First-principles data

| formula | symmetry | case | functional | remark | highest phonon wavenumber at q = 0 (without LO–TO splitting) [1/cm] |
|---|---|---|---|---|---|
| Fr2Ag3Cl5 | C2/m | - | HSE06 | without LO-TO splitting | 213 |
| Hf3O8Sn | #71 | - | r2SCAN | without LO-TO splitting | 792 |
| lanthanum pyrosilicate | #12 | - | MACE-MPA-0+D3(BJ) (machine-learned potential) | without LO-TO splitting | 1001 |
| HfIr2Sc2 | #164 | +1.5% [11-20] uniaxial strain | r2SCAN | without LO-TO splitting | 259 |
| Au2HgSiTe4 | #121 | - | PET-MAD-S 1.6 (machine-learned potential) | without LO-TO splitting | 320 |
| BaCaPt2O6 | Amm2 | - | PBEsol | without LO-TO splitting | 660 |
| In3AlN4 | R3m | - | HSE06 | without LO-TO splitting | 768 |
| ordered CdS0.5Se0.5 | #141 | (001) in-plane biaxial strain of -1.5% | r2SCAN | without LO-TO splitting | 232 |
| ordered Cd0.4Zn0.6S0.8Se0.2 | #160 | - | PBEsol | without LO-TO splitting | 334 |
| Mo2NbSe2Te4 | #156 | - | rVV10 | without LO-TO splitting | 271 |
| ordered NaIn0.5Ga0.5H2 | #38 | +2.4% [001] uniaxial strain | r2SCAN | without LO-TO splitting | 1661 |
| Hf2SSe5Zr | #8 | - | r2SCAN+D3(BJ) | without LO-TO splitting | 294 |
| AgNi2Sn | #194 | - | PBEsol | without LO-TO splitting | 243 |
| ordered Sc0.5Al0.5N | #160 | - | r2SCAN | without LO-TO splitting | 706 |
| As3Ga4N | #38 | - | HSE06 | without LO-TO splitting | 494 |
| GeSi4C | Cm | - | HSE06 | without LO-TO splitting | 747 |
| MoNNb | #129 | - | r2SCAN | without LO-TO splitting | 583 |
| PbSSeSn | #160 | +1.6% [1-100] uniaxial strain | CHGNet 0.3.0 (machine-learned potential) | doubtful: the cells may differ in a second way, such as a distortion that only some of them made, so their differences needn't come from the stated change; without LO-TO splitting | 152 |
| ordered SnS0.25Se0.25Te0.5 | #6 | - | r2SCAN+rVV10 | without LO-TO splitting | 263 |
| P3W2 | #187 | - | HSE12s | without LO-TO splitting | 588 |
| NiPt2Zr | #123 | - | SevenNet-l3i5 (machine-learned potential) | without LO-TO splitting | 220 |
| C3Nb3TiW2 | #146 | - | PBEsol | without LO-TO splitting | 696 |
| In2AsN | P4/mmm | - | HSE06 | without LO-TO splitting | 255 |
| ordered Mg0.25Cd0.75S0.5Se0.5 | #160 | using the MgPb3S2Se2 cell parameters | r2SCAN | without LO-TO splitting | 269 |
| 2H-CuO2Y | #194 | -1.6% [0001] uniaxial strain | r2SCAN | without LO-TO splitting | 754 |
| AuBa2Pt | #38 | - | SevenNet-l3i5 (machine-learned potential) | without LO-TO splitting | 92 |
| Al2InP2Sb | #156 | - | PET-OMAD-S (machine-learned potential) | without LO-TO splitting | 408 |
| AgAl6Ti | #123 | - | EAM (force field) | without LO-TO splitting | 282 |
| AlAsHNa | #186 | - | PBE0 | without LO-TO splitting | 1669 |
| ordered Sn0.2Ge0.8 | #160 | pressure: 3 GPa | CHGNet 0.3.0 (machine-learned potential) | doubtful: it relaxed to a cell whose proportions differ from the given one's by over 8%; without LO-TO splitting | 213 |
| HfRh2Fe | P4/mmm | - | MACE-MPA-0 (machine-learned potential) | not the ground state; without LO-TO splitting | 198 |
| FeHf2MnRu4 | #139 | using the Ta2MnFeRu4 cell parameters | r2SCAN | without LO-TO splitting | 258 |